* trigonal Cs2PoO3 [P-3]: HSE computed least direct gap 4.68 eV, computed band gap with spin-orbit coupling 4.42 eV, computed least direct gap with spin-orbit coupling 4.61 eV
* rhombohedral Cs2KAl3F12 [R-3m]: HSE computed least direct gap 9.42 eV, computed band gap with spin-orbit coupling 9.40 eV
* InVO4 [C2/m]: HSE computed least direct gap 3.62 eV, computed band gap with spin-orbit coupling 3.42 eV
* monoclinic C2H12F5N6Sb [C2/m]: r2SCAN+rVV10 computed least direct gap 5.49 eV, computed band gap with spin-orbit coupling 5.34 eV
* Tl3CeF7 [Cm]: r²SCAN computed least direct gap 1.84 eV, computed band gap with spin-orbit coupling 1.71 eV
* monoclinic BiCuMgS3 [P2_1/m]: HSE computed least direct gap 1.31 eV, computed band gap with spin-orbit coupling 0.61 eV, computed least direct gap with spin-orbit coupling 0.61 eV
* triclinic C16H14F6N4O6S2Te2 [P-1]: HSE computed least direct gap 2.08 eV, computed band gap with spin-orbit coupling 2.00 eV, computed least direct gap with spin-orbit coupling 2.08 eV
* CuF3 [P6322]: HSE computed least direct gap 3.69 eV
* tetragonal Cs2PtI2Cl4 [I4/mmm]: HSE computed least direct gap 0.80 eV, computed band gap with spin-orbit coupling 0.45 eV, computed least direct gap with spin-orbit coupling 0.69 eV
* C15H13ClO4 [P-1]: HSE computed least direct gap 3.49 eV, computed band gap with spin-orbit coupling 3.42 eV
* orthorhombic BaSbF5 [Pbcm]: HSE computed least direct gap 6.22 eV, computed band gap with spin-orbit coupling 6.10 eV, computed least direct gap with spin-orbit coupling 6.18 eV
* rhombohedral Y3CmZr4O14 [R-3m]: HSE computed least direct gap 4.19 eV, computed band gap with spin-orbit coupling 3.54 eV
* Ta3TeBr7 [Cm]: r2SCAN+rVV10 computed least direct gap 0.88 eV, computed band gap with spin-orbit coupling 0.88 eV
* monoclinic CoMnS4 [P2_1/c]: HSE computed least direct gap 1.20 eV
* orthorhombic RbNa2LiH4 [Cmcm]: HSE computed least direct gap 4.86 eV, computed band gap with spin-orbit coupling 4.70 eV
* rhombohedral Na3Ce3SnS8 [R-3m]: HSE computed least direct gap 1.14 eV
* trigonal PbHgNpCl6 [P-31c]: HSE computed least direct gap 1.44 eV
* hexagonal Fe2(SeO3)3 [P6_3/m]: HSE computed least direct gap 3.71 eV
* monoclinic Rb2SmTmO4 [P2/m]: HSE (remark: 4f levels left out) computed least direct gap 4.95 eV
* triclinic CH5PO3N2 [P-1]: HSE computed least direct gap 5.78 eV, computed band gap with spin-orbit coupling 5.78 eV
* orthorhombic Ca2VN3 [Cmc2_1]: HSE computed least direct gap 3.07 eV, computed band gap with spin-orbit coupling 2.94 eV
* Tl2MnZr2Te6 [C2/m]: HSE computed least direct gap 0.71 eV
* hexagonal Y3AgGeS7 [P6_3]: HSE computed least direct gap 2.94 eV, computed band gap with spin-orbit coupling 2.94 eV
* monoclinic ordered RuAs0.5P1.5 [Pm]: HSE computed least direct gap 1.63 eV, computed band gap with spin-orbit coupling 0.83 eV